* MnK2S2 (Ibam, #72), ε_[100] = -0.75%, uniaxial: DFT (r2SCAN) distance from sulfur to the furthest atom in its first coordination sphere 2.439 Å, mean lateral strain ε_lat 0.254 %